| crystal | symmetry | functional | colour CIELAB (L*) | colour CIELAB (a*) | colour CIELAB (b*) | colour CIELAB (C*) |
|---|---|---|---|---|---|---|
| GaRhMg₄ | No. 15 | r²SCAN | 87 | 0.00 | 4 | 4 |
| WNb₆Ta | No. 38 | r²SCAN | 78 | 1 | -1 | 2 |
| Sc3AlC4 | Immm | r²SCAN | 68 | 4 | -1 | 4 |
| Bi₂K | No. 227 | r2SCAN+rVV10 | 95 | 0.00 | 6 | 6 |